{"formula": "isolated slab with 6 metal-atom layers built from bulk P42/nmc HfO₂ in the (001) orientation", "case": "O exchanged for NH on both surfaces at 1 per 25 Å² each, indexed to lattice parameters 3.6, 3.6 and 5.2 Å", "xc": "LDA on r²SCAN+rVV10 geometries", "remark": "not checked against measurements; it may have no barrier to the lower form; sensitive to the arrangement of H; only metastable", "magnitude of the difference between its faces' vacuum levels [eV]": 0.00}
{"formula": "isolated slab with 6 metal-atom layers built from bulk P42/nmc ZrO₂ in the (110) orientation", "case": "indexing cell 3.6 Å × 3.6 Å × 5.2 Å, HF uptake of 2 per 26 Å² per side", "xc": "r²SCAN on r²SCAN+rVV10 geometries", "remark": "not checked against measurements; sensitive to the arrangement of H", "magnitude of the difference between its faces' vacuum levels [eV]": 0.00}
{"formula": "a free-standing (100) film of 6 cation layers cut from monoclinic (P21/c) Hf0.5Zr0.5O2", "case": "Hf and Zr in alternate planes, with 1 HCl taken up on each face per 27 Å² cell", "xc": "r²SCAN+rVV10", "remark": "not checked against measurements; sensitive to the arrangement of H", "magnitude of the difference between its faces' vacuum levels [eV]": 0.04, "change in ionisation energy from the bare film (from the bulk band edge, mean of both faces) [eV]": 0.86}